Calculated properties

| compound | symmetry | system | method | mean NN distance [Å] | z<sub>max</sub> − z<sub>min</sub> of the slab's atomic positions [Å] | minimum interatomic distance [Å] |
|---|---|---|---|---|---|---|
| CsCu<sub>2</sub>Cl<sub>2</sub>I(100) surface | P2<sub>1</sub>/m, monoclinic | 14.1 Å film | HSE06 | 2.587 | 12.88 | 2.316 |